First-principles data

crystal & symmetry & system & theory & remark & result \\
\hline
PdCl$_2$(s) & Pnnm & etch reaction PdCl2(s) + THF(g) → PdCl2(THF)(g) & rev-vdW-DF2//r2SCAN+rVV10 & only r2SCAN+rVV10 has a lab check's verdict & overall reaction energy per atom removed 1.50 eV \\
tetragonal rutile SnO$_2$ & - & $\mathrm{N_{O}}$–$\mathrm{Zn_{Sn}}$ center, charge +3, C1 symmetry, local vibrational mode: the highest of 3 & PBEsol at r2SCAN's lattice & its lab check passed, but had no case like this & harmonic wavenumber 1235 cm-1 \\